transition-state theory on optB88-vdW//r²SCAN+rVV10 gives the reaction HfCp(NMe2)3 → Hf(C5H5)(NMe2)2* + NMe2* (HfCp(NMe2)3 = (cyclopentadienyl)tris(dimethylamido)hafnium) at a full inhibitor layer of (dimethylamino)dimethyl(octyl)silane (bound by SiMe2(nOct)(NMe2) → SiC12H28N* + ½ H2; 1.3 per nm²) on bare copper(111) (1.48 nm² supercell, gas pressure 10 Pa) (remark: not checked against measurements; an unconfirmed saddle; the product can fall back, so it assumes a further step that takes 1 s; with estimated vibrations) a log₁₀ of the net reaction rate per surface site (s⁻¹) at 150 °C, side reactions ignored of -33.9, a log₁₀ of the net reaction rate per surface site (s⁻¹) at 250 °C, side reactions ignored of -30.7 and a log₁₀ of the net reaction rate per surface site (s⁻¹) at 350 °C, side reactions ignored of -28.5.
transition-state theory on ωB97M-V//r²SCAN+rVV10 predicts that the reaction [C6H6N]* + Hf(OiPr)4 → OiPr* + [C6H6N]Hf(OiPr)3 (Hf(OiPr)4 = tetraisopropoxohafnium) at a full inhibitor layer of aniline (bound by aniline + OH* → C6H6N* + H2O; 4.2 per nm²), less one molecule per cell, on OH-terminated amorphous HfO2 (6.7 OH nm⁻²) (1.19 nm² supercell, gas pressure 10 Pa) (remark: not checked against measurements; crowded by its periodic images; from a constrained structure, not a true saddle; in the adsorbed product the ligand only bridges to the surface; one patch of a glass that a learned potential made; the separated products may be too high; with estimated vibrations) has a log₁₀ of the net reaction rate per surface site (s⁻¹) at 150 °C, side reactions ignored of -0.3, a log₁₀ of the net reaction rate per surface site (s⁻¹) at 250 °C, side reactions ignored of -0.1 and a log₁₀ of the net reaction rate per surface site (s⁻¹) at 350 °C, side reactions ignored of -0.9.
transition-state theory on optB88-vdW//r²SCAN+rVV10 predicts that the reaction C4H7O* + H2 → butanal + H* at a full inhibitor layer of butanal (bound by butanal → C4H7O* + ½ H2; 5.4 per nm²) on bare platinum(111) (1.67 nm² supercell, gas pressure 10 Pa) (remark: r2SCAN+rVV10 missed its lab check on layers' densities and losses; a barrierless path may exist; a higher saddle may lie on the way; an unconfirmed saddle; the loss may only thin the layer) has a log₁₀ of the net reaction rate per surface site (s⁻¹) at 150 °C, side reactions ignored of -5.9, a log₁₀ of the net reaction rate per surface site (s⁻¹) at 250 °C, side reactions ignored of -4.2, a log₁₀ of the net reaction rate per surface site (s⁻¹) at 350 °C, side reactions ignored of -3.1 and a log₁₀ of the net reaction rate per surface site (s⁻¹) at 450 °C, side reactions ignored of -2.3.
transition-state theory on optB88-vdW//r²SCAN+rVV10 predicts that the reaction RuCpEt(CO)2 → Ru(C5H5)(CO)2* + Et* (RuCpEt(CO)2 = dicarbonyl(cyclopentadienyl)(ethyl)ruthenium) on bare TiN(100) surface (1.16 nm² supercell, gas pressure 10 Pa) (remark: r2SCAN+rVV10 missed its lab check on sticking probabilities; a structure isn't fully relaxed) has a log₁₀ of the net reaction rate per surface site (s⁻¹) at 150 °C, side reactions ignored of 0.6, a log₁₀ of the net reaction rate per surface site (s⁻¹) at 250 °C, side reactions ignored of 2.4, a log₁₀ of the net reaction rate per surface site (s⁻¹) at 350 °C, side reactions ignored of 1.9 and a log₁₀ of the net reaction rate per surface site (s⁻¹) at 450 °C, side reactions ignored of 0.2.